Simulation summary

[r²SCAN] monoclinic Co₂Hf₂NbN₅ (C2/m, monoclinic): largest site-resolved magnetic moment = 2.17 Bohr magnetons, saturation magnetisation μ_0M_s = 0.00 T, energy advantage of parallel spin alignment over the best alternative arrangement = -110 meV per magnetic atom